Relaxed structures from a DFT study of a vacancy of N next to interstitial H in BN (F-43m)

They can include metastable forms, forms that only their symmetry keeps from distorting, and reference structures, such as a clean host or a free molecule. Many lattices were held, and may come from another functional. Learned potentials proposed many of the starting structures, and made any amorphous part.

A supercell with the defect (48 B, 1 H and 47 N atoms), relaxed in r2SCAN:
96
Lattice="7.2196 -3.6098 3.6098 7.2196 -1.8049 -5.4147 0 9.0245 -1.8049" pbc="T T T"
N 8.131 4.52 -6.308
N 6.319 6.332 -6.305
B 7.214 -1.799 -5.403
B 7.222 1.81 -5.42
B 9.023 3.62 -5.404
B 7.237 5.425 -5.398
B 5.405 7.229 -5.407
N 8.124 -0.901 -4.507
N 6.315 0.906 -4.517
N 9.93 0.921 -4.531
N 8.123 2.71 -4.509
N 11.728 2.716 -4.509
N 6.338 4.531 -4.51
N 9.928 4.544 -4.468
N 4.51 6.319 -4.509
B 10.838 -3.584 -3.599
B 9.05 -1.789 -3.6
B 7.217 0.002 -3.611
B 10.839 0.034 -3.644
B 5.4 1.81 -3.635
B 9.024 1.806 -3.611
B 12.636 1.816 -3.609
B 7.204 3.596 -3.605
B 10.818 3.62 -3.6
B 5.414 5.415 -3.608
B 3.603 7.202 -3.592
B 8.964 5.362 -3.537
N 11.792 -2.678 -2.766
N 9.96 -0.843 -2.767
N 8.156 -2.697 -2.664
N 6.313 -0.902 -2.708
N 13.56 -0.89 -2.72
N 4.469 0.901 -2.737
N 8.124 0.897 -2.709
N 11.747 0.923 -2.718
N 6.305 2.693 -2.71
N 9.922 2.706 -2.702
N 4.508 4.507 -2.709
N 8.091 4.481 -2.683
N 2.706 6.307 -2.698
N 6.315 6.312 -2.702
B 10.956 -1.678 -1.935
B 12.62 -3.585 -1.811
B 7.226 -1.809 -1.799
B 5.406 -0.006 -1.814
B 9.05 -0.01 -1.82
B 12.666 0.033 -1.813
B 3.599 1.796 -1.814
B 7.214 1.794 -1.81
B 10.832 1.806 -1.809
B 1.804 3.6 -1.814
B 5.404 3.602 -1.807
B 9.006 3.587 -1.787
B 3.608 5.412 -1.802
B 7.195 5.397 -1.787
B 1.807 7.221 -1.794
H 10.32 -2.322 -1.302
N 11.687 -4.483 -0.898
N 4.51 -0.905 -0.904
N 8.157 -0.946 -0.914
N 11.789 -0.847 -0.931
N 2.702 0.897 -0.901
N 6.32 0.89 -0.917
N 9.933 0.897 -0.909
N 0.903 2.704 -0.905
N 4.509 2.704 -0.911
N 8.114 2.692 -0.896
N 2.707 4.514 -0.904
N 6.304 4.503 -0.894
N 9.903 4.478 -0.868
N 4.508 6.319 -0.897
B 5.414 -1.806 -0.001
B 3.612 0.005 -0.001
B 7.238 -0.017 -0.01
B 10.837 -0.012 -0.025
B 1.805 1.807 0
B 5.417 1.805 -0.011
B 9.026 1.795 0
B 3.607 3.618 -0.007
B 7.212 3.604 0.006
B 5.404 5.417 0.008
B 10.766 -3.675 0.067
B 8.966 -1.881 0.054
N 8.09 -2.731 0.936
N 2.714 -0.896 0.907
N 6.339 -0.905 0.882
N 9.927 -0.946 0.872
N 4.527 0.914 0.881
N 8.131 0.893 0.895
N 6.321 2.708 0.902
N 8.114 4.506 0.918
B 9.006 -3.626 1.829
B 7.204 -1.809 1.82
B 5.448 0.009 1.77
B 7.229 1.808 1.802
N 6.304 -2.706 2.722

A supercell with the defect (48 B, 1 H and 47 N atoms), relaxed in HSE06:
96
Lattice="7.2196 -3.6098 3.6098 7.2196 -1.8049 -5.4147 0 9.0245 -1.8049" pbc="T T T"
N 8.131 4.52 -6.308
N 6.319 6.332 -6.305
B 7.214 -1.799 -5.403
B 7.222 1.81 -5.419
B 9.024 3.62 -5.404
B 7.237 5.425 -5.398
B 5.405 7.23 -5.408
N 8.124 -0.901 -4.507
N 6.315 0.906 -4.516
N 9.93 0.921 -4.531
N 8.123 2.71 -4.509
N 11.727 2.716 -4.509
N 6.338 4.531 -4.51
N 9.927 4.543 -4.468
N 4.51 6.318 -4.509
B 10.839 -3.584 -3.599
B 9.05 -1.79 -3.6
B 7.217 0.002 -3.611
B 10.84 0.035 -3.644
B 5.4 1.81 -3.634
B 9.024 1.805 -3.611
B 12.637 1.816 -3.609
B 7.203 3.595 -3.605
B 10.818 3.619 -3.6
B 5.414 5.415 -3.608
B 3.603 7.202 -3.592
B 8.963 5.361 -3.538
N 11.792 -2.678 -2.767
N 9.96 -0.842 -2.768
N 8.156 -2.697 -2.664
N 6.313 -0.902 -2.708
N 13.559 -0.89 -2.72
N 4.469 0.901 -2.736
N 8.124 0.897 -2.708
N 11.746 0.923 -2.718
N 6.305 2.693 -2.709
N 9.921 2.706 -2.702
N 4.508 4.507 -2.709
N 8.091 4.48 -2.683
N 2.706 6.307 -2.698
N 6.315 6.312 -2.702
B 10.959 -1.676 -1.938
B 12.62 -3.585 -1.811
B 7.225 -1.81 -1.799
B 5.406 -0.006 -1.814
B 9.05 -0.01 -1.82
B 12.667 0.034 -1.814
B 3.599 1.796 -1.814
B 7.215 1.794 -1.81
B 10.832 1.806 -1.808
B 1.804 3.6 -1.814
B 5.404 3.602 -1.807
B 9.006 3.587 -1.788
B 3.608 5.412 -1.802
B 7.196 5.398 -1.787
B 1.807 7.221 -1.794
H 10.32 -2.322 -1.302
N 11.687 -4.484 -0.898
N 4.51 -0.905 -0.904
N 8.156 -0.945 -0.913
N 11.79 -0.847 -0.932
N 2.702 0.897 -0.901
N 6.32 0.89 -0.917
N 9.933 0.897 -0.908
N 0.903 2.704 -0.905
N 4.508 2.704 -0.911
N 8.114 2.692 -0.896
N 2.707 4.514 -0.904
N 6.303 4.503 -0.894
N 9.903 4.477 -0.867
N 4.508 6.319 -0.897
B 5.414 -1.806 0
B 3.612 0.004 -0.001
B 7.239 -0.017 -0.011
B 10.837 -0.011 -0.025
B 1.805 1.806 0
B 5.418 1.805 -0.011
B 9.026 1.795 0
B 3.607 3.618 -0.007
B 7.213 3.604 0.006
B 5.404 5.417 0.008
B 10.766 -3.675 0.068
B 8.965 -1.88 0.055
N 8.089 -2.732 0.937
N 2.714 -0.896 0.907
N 6.339 -0.905 0.882
N 9.927 -0.946 0.872
N 4.527 0.914 0.882
N 8.131 0.893 0.895
N 6.321 2.708 0.902
N 8.114 4.506 0.918
B 9.006 -3.626 1.828
B 7.203 -1.809 1.82
B 5.449 0.009 1.77
B 7.229 1.808 1.802
N 6.303 -2.706 2.722

A supercell with the defect (48 B, 1 H and 47 N atoms), relaxed in PBEsol:
96
Lattice="7.2196 -3.6098 3.6098 7.2196 -1.8049 -5.4147 0 9.0245 -1.8049" pbc="T T T"
N 8.131 4.52 -6.308
N 6.319 6.333 -6.304
B 7.214 -1.799 -5.403
B 7.222 1.81 -5.419
B 9.024 3.621 -5.403
B 7.238 5.426 -5.398
B 5.404 7.23 -5.408
N 8.124 -0.901 -4.507
N 6.315 0.906 -4.516
N 9.93 0.921 -4.531
N 8.123 2.711 -4.508
N 11.728 2.716 -4.508
N 6.338 4.532 -4.509
N 9.928 4.545 -4.468
N 4.509 6.319 -4.509
B 10.838 -3.585 -3.599
B 9.05 -1.789 -3.6
B 7.217 0.002 -3.611
B 10.841 0.035 -3.644
B 5.399 1.81 -3.634
B 9.024 1.805 -3.611
B 12.637 1.816 -3.609
B 7.203 3.596 -3.605
B 10.819 3.618 -3.6
B 5.414 5.415 -3.608
B 3.602 7.203 -3.593
B 8.965 5.364 -3.538
N 11.792 -2.679 -2.766
N 9.96 -0.843 -2.767
N 8.157 -2.696 -2.664
N 6.313 -0.902 -2.708
N 13.56 -0.891 -2.719
N 4.468 0.902 -2.737
N 8.124 0.897 -2.708
N 11.746 0.922 -2.718
N 6.305 2.693 -2.709
N 9.922 2.706 -2.702
N 4.508 4.507 -2.71
N 8.092 4.481 -2.683
N 2.706 6.307 -2.698
N 6.315 6.312 -2.703
B 10.958 -1.677 -1.938
B 12.62 -3.586 -1.81
B 7.224 -1.809 -1.8
B 5.405 -0.005 -1.814
B 9.05 -0.01 -1.82
B 12.667 0.033 -1.814
B 3.599 1.797 -1.813
B 7.215 1.794 -1.81
B 10.831 1.806 -1.808
B 1.805 3.599 -1.814
B 5.405 3.603 -1.807
B 9.006 3.587 -1.788
B 3.608 5.412 -1.802
B 7.196 5.398 -1.787
B 1.807 7.221 -1.794
H 10.311 -2.333 -1.296
N 11.687 -4.483 -0.898
N 4.509 -0.905 -0.904
N 8.158 -0.946 -0.915
N 11.789 -0.848 -0.93
N 2.702 0.897 -0.901
N 6.32 0.889 -0.917
N 9.933 0.897 -0.908
N 0.904 2.704 -0.905
N 4.509 2.704 -0.911
N 8.114 2.692 -0.896
N 2.707 4.514 -0.904
N 6.303 4.504 -0.894
N 9.902 4.478 -0.868
N 4.508 6.319 -0.897
B 5.414 -1.805 -0.001
B 3.612 0.004 -0.001
B 7.24 -0.017 -0.012
B 10.837 -0.012 -0.024
B 1.805 1.806 0
B 5.418 1.805 -0.011
B 9.027 1.795 -0.001
B 3.608 3.618 -0.007
B 7.213 3.605 0.006
B 5.404 5.417 0.008
B 10.767 -3.673 0.066
B 8.967 -1.88 0.053
N 8.09 -2.732 0.936
N 2.714 -0.896 0.907
N 6.339 -0.905 0.882
N 9.927 -0.946 0.871
N 4.527 0.913 0.882
N 8.131 0.893 0.895
N 6.321 2.708 0.902
N 8.114 4.506 0.918
B 9.006 -3.626 1.828
B 7.204 -1.809 1.82
B 5.449 0.01 1.77
B 7.23 1.808 1.802
N 6.303 -2.706 2.722

A supercell with the defect (48 B, 1 H and 47 N atoms), relaxed in RPBE:
96
Lattice="7.2196 -3.6098 3.6098 7.2196 -1.8049 -5.4147 0 9.0245 -1.8049" pbc="T T T"
N 8.131 4.52 -6.307
N 6.319 6.333 -6.304
B 7.214 -1.799 -5.403
B 7.223 1.81 -5.419
B 9.024 3.622 -5.402
B 7.239 5.426 -5.397
B 5.403 7.231 -5.408
N 8.124 -0.902 -4.506
N 6.315 0.906 -4.516
N 9.93 0.921 -4.531
N 8.124 2.711 -4.508
N 11.728 2.716 -4.508
N 6.338 4.532 -4.509
N 9.928 4.546 -4.467
N 4.509 6.319 -4.51
B 10.838 -3.585 -3.598
B 9.05 -1.79 -3.599
B 7.217 0.002 -3.611
B 10.841 0.034 -3.644
B 5.4 1.81 -3.634
B 9.024 1.805 -3.611
B 12.637 1.817 -3.609
B 7.204 3.596 -3.605
B 10.819 3.619 -3.6
B 5.414 5.415 -3.608
B 3.602 7.204 -3.593
B 8.97 5.37 -3.529
N 11.792 -2.68 -2.765
N 9.959 -0.845 -2.766
N 8.158 -2.696 -2.663
N 6.313 -0.901 -2.708
N 13.56 -0.891 -2.719
N 4.467 0.902 -2.739
N 8.124 0.896 -2.708
N 11.746 0.922 -2.718
N 6.305 2.693 -2.709
N 9.922 2.706 -2.702
N 4.508 4.507 -2.71
N 8.092 4.482 -2.682
N 2.705 6.308 -2.698
N 6.314 6.312 -2.703
B 10.956 -1.68 -1.935
B 12.62 -3.586 -1.81
B 7.224 -1.809 -1.8
B 5.404 -0.005 -1.816
B 9.05 -0.011 -1.819
B 12.667 0.033 -1.814
B 3.599 1.797 -1.814
B 7.215 1.794 -1.81
B 10.831 1.806 -1.808
B 1.805 3.598 -1.815
B 5.404 3.603 -1.807
B 9.006 3.587 -1.788
B 3.608 5.412 -1.802
B 7.195 5.398 -1.787
B 1.807 7.221 -1.794
H 10.318 -2.331 -1.298
N 11.685 -4.481 -0.899
N 4.509 -0.905 -0.905
N 8.159 -0.947 -0.915
N 11.788 -0.849 -0.93
N 2.702 0.897 -0.901
N 6.32 0.889 -0.918
N 9.933 0.897 -0.908
N 0.904 2.704 -0.905
N 4.508 2.704 -0.911
N 8.114 2.692 -0.896
N 2.707 4.514 -0.904
N 6.303 4.503 -0.894
N 9.902 4.479 -0.869
N 4.508 6.319 -0.897
B 8.973 -1.889 0.047
B 5.414 -1.806 -0.001
B 3.612 0.004 -0.001
B 7.24 -0.018 -0.012
B 10.836 -0.012 -0.024
B 1.805 1.806 0
B 5.418 1.805 -0.011
B 9.027 1.795 -0.001
B 3.608 3.618 -0.007
B 7.213 3.604 0.006
B 5.404 5.417 0.008
B 10.758 -3.667 0.06
N 8.09 -2.733 0.935
N 2.714 -0.896 0.907
N 6.339 -0.905 0.882
N 9.928 -0.948 0.87
N 4.527 0.913 0.882
N 8.131 0.893 0.895
N 6.321 2.708 0.902
N 8.114 4.505 0.918
B 9.006 -3.626 1.828
B 7.204 -1.809 1.819
B 5.449 0.01 1.77
B 7.23 1.808 1.802
N 6.304 -2.706 2.722
